DFT results

formula  symmetry  case  functional  remark  result  measured
U8VMo2Tc  Pmmm  (011) surface  DFT (LDA)  -  surface energy σ 2.49 J m⁻²  -
triberyllium diphosphide (Be3P2)  I-42d, no. 122  -  r2SCAN+rVV10  -  modulus of elasticity in shear 78 GPa; Young's modulus 184 GPa  -
CrWO4  C2/m  temperature: 300  Boltzmann equation in r2SCAN  without scattering by spins  avg. lattice thermal conductivity (LTC) at 300 K with the r2SCAN meta-GGA 36.3 W m⁻¹ K⁻¹; lattice contribution to the thermal conductivity along the least conducting axis at 300 K, calculated by solving the BTE with the r²SCAN functional 25.78 W m⁻¹ K⁻¹; r2SCAN Boltzmann-transport lattice thermal conductivity anisotropy (highest/lowest direction) at 300 K 2.02  -
monoclinic CuNb2O6  P21/c  -  r2SCAN+U, with HSE06's ε∞  -  static dielectric constant κ 23.8  CuNb2O6 (phase not stated): static permittivity = 17.1 (ceramic, at 7.4 GHz)
Cs2Al2CH2Te3  P2/c, no. 13  -  DFT-r2SCAN  -  density ρ 3.94 g cm⁻³; signed distance to the hull of all other phases (positive above) 45 meV per atom; E_coh per atom 3.49 eV atom⁻¹  -
rubidium aluminate (RbAlO2)  Pbca, no. 61  -  DFT-r2SCAN  -  magnetic moment 0.00 μB/atom  -
PbBi3  Im-3m, no. 229  -  r2SCAN+rVV10  -  atomic volume 33.5 Å3/atom  -
LiCd2InSb4  Pc, no. 7  -  DFT-r2SCAN  -  ΔH_f -0.20 eV atom⁻¹  -